Simulation summary

orthorhombic In$_2$Al$_3$As$_4$P [Imm2, no. 44]
functional: DFT-r2SCAN
remark: doubtful: it includes the strain energy of another functional's geometry
In$_2$Al$_3$P$_5$–In$_2$Al$_3$As$_5$ mixing energy (Imm2 endmembers as reference): 0.885 meV/atom